DFT results

formula, space group, theory, L*, redness (a*), b* coordinate in CIELAB colour space, C*ab
gallium germanide (Ga₈Ge), "Fmmm, #69", r²SCAN, 95, 0.00, 0.00, 1
intermetallic Ca₄RhAu₃, "R3̄m, #166", r²SCAN, 87, -2, 8, 8
intermetallic CaPt₄Ga₆, "P6̄m2, #187", r²SCAN, 85, -1, 12, 12
intermetallic Ca₂Au₂Zn, "Immm, #71", r²SCAN, 88, 0.00, 9, 9